Co2NiRh (P3m1) was studied in DFT-r2SCAN, where its net moment equals 1.27 μB/atom.
A slab model of the (10-10) surface of CrGeTa (about 12 Å thick, orientation given in the ordered crystal's axes, with niobium in place of the outermost tantalum) was studied in HISS, where its net moment equals 0.55 μB/atom.
Within DFT-r2SCAN, GdIr4LuTi4 (Cmmm) is found to have a net moment of 0.81 μB/atom.
Within DFT-HSE06, CoMoNb2 (Fm-3m) is found to have a net moment of 0.34 μB/atom.
The (100) surface plane of Al2MnO8W (Cmmm) (9.3 Å thick) was studied in DFT-PBEsol, where its net moment equals 0.25 μB/atom.
The (11-20) surface plane of CoNiPt2 (R-3m) (4.0 Å thick) was studied in vdW-DF-cx, where its net moment equals 0.96 μB/atom.
Within DFT-r2SCAN, the (001) surface plane of chi-C2Fe5 (7.3 Å thick) is found to have a net moment of 1.73 μB/atom.
The (100) surface of MnFeSi2 (P21) (8.9 Å film) was studied in DFT-r2SCAN, where its net moment equals 0.97 μB/atom.
Within DFT-r2SCAN, the (110) surface of TiCo2Ge (Fm-3m) (8.2 Å film) is found to have a net moment of 0.35 μB/atom.
Within DFT (LDA), the (110) surface plane of FePdRhZn (F-43m) (8.4 Å thick) is found to have a net moment of 0.97 μB/atom.
The (101) surface plane of Ni5Pt2 (I4/mmm) (7.9 Å thick) was studied in DFT-PBEsol, where its net moment equals 0.57 μB/atom.
Within DFT-r2SCAN, InPt2Tb (P63/mmc) is found to have a net moment of 1.53 μB/atom.
Within DFT-PBEsol, the (100) surface plane of FSSm (P4/nmm) (5.8 Å thick) is found to have a net moment of 1.67 μB/atom.
AlFe2 (I4/mmm) was studied in rMS-RPBEl, where its net moment equals 1.57 μB/atom.
A slab model of the (110) surface of Ti3W2Zn (t ≈ 9 Å, outermost Ti atoms replaced with V) was studied in DFT-r2SCAN (remark: doubtful), where its net moment equals 0.21 μB/atom.
The (110) surface plane of Fe4NiPt3 (P4/mmm) (5.6 Å thick) was studied in DFT (LDA), where its net moment equals 1.73 μB/atom.
The (111) surface plane of Cs2OsCl6 (cesium hexachloroosmate) (Fm-3m) (11.7 Å thick) was studied in AM05, where its net moment equals 0.22 μB/atom.
Within DFT-PBEsol, KO6Ru2Sc (Imm2) is found to have a net moment of 0.00 μB/atom.
A slab model of the (100) surface of Fe5Rh (t ≈ 13 Å, outermost Fe atoms replaced with Cu) was studied in DFT-r2SCAN, where its net moment equals 1.84 μB/atom.
Within DFT-PBEsol, the (110) surface of LaUAs2 (P4/mmm) (11.8 Å film) is found to have a net moment of 0.63 μB/atom.
The (110) surface plane of CoFePt2 (Pmmm) (4.3 Å thick) was studied in DFT-PBEsol, where its net moment equals 1.50 μB/atom.
Co6Fe4Ni5Pd (P1) was studied in DFT-PBEsol, where its net moment equals 1.46 μB/atom.
Within DFT-r2SCAN, the (110) surface plane of AlCrMn2 (P4/mmm) (8.0 Å thick) (remark: doubtful) is found to have a net moment of 0.74 μB/atom.
L12 MnNi3 (Pm-3m) was studied in PBEsol+SOC, where its net moment equals 1.18 μB/atom. Measurements on it find a saturation moment per atom of 1.015 μB (ordered, annealed 3 weeks at 470 C, extrapolated to infinite field and 0 K, specific magnetization).
Al2Ir3Mn (P-3m1) was studied in DFT-PBEsol, where its net moment equals 0.67 μB/atom.
Within DFT-r2SCAN, the (11-20) surface plane of CrCsSe2 (R-3m) (9.6 Å thick) is found to have a net moment of 0.75 μB/atom.
The (10-10) surface plane of Co2CuTi3 (P-3m1) (10.9 Å thick) was studied in DFT-PBEsol, where its net moment equals 0.00 μB/atom.
O4TiV (I41md) was studied in HISS, where its net moment equals 0.17 μB/atom.
Within DFT-r2SCAN, Co2Cu2Ni (C2/m) is found to have a net moment of 0.87 μB/atom.
Within DFT (LDA), the (010) surface of MnRh6Al5 (Cmmm) (12.6 Å film) is found to have a net moment of 0.35 μB/atom.
Within optPBE-vdW, the (110) surface of PtNi5 (P4/mmm) (3.6 Å film) is found to have a net moment of 0.66 μB/atom.
Within DFT-HSE06, Ta3Mo2Fe (P4/mmm) is found to have a net moment of 0.19 μB/atom.